Computed values

Zr4Te5Se (C2/m) by r2SCAN+rVV10 → maximum ρλ over the transport axes 174 ×10⁻¹⁶ Ω m²
Pd3InBi2 (Cmcm) by DFT (r2SCAN) → maximum ρλ over the transport axes 16.4 ×10⁻¹⁶ Ω m²
Zn₄InSn (F4̄3m, #216) by DFT (r2SCAN) → CIELAB lightness L* 97, colour parameter a* 0.00, yellowness (b*) 0.00, C* (CIELAB color) 0.00
MgMnO3 (R-3) by r2SCAN+U → bulk/shear modulus ratio 1.76, longitudinal elastic wave velocity (v_l) 8.54 km/s, transverse wave speed c_T 4.86 km/s, average sound velocity 5.40 km/s, Debye temperature 755 K, κ_ph,min 2.2 W m-1 K-1